First-principles data

Task: estimate the GGA-PBE result for BaSrZr2O6 (P4/mmm) (1 + 1 superlattice).
Answer: formation energy -3.27 eV per atom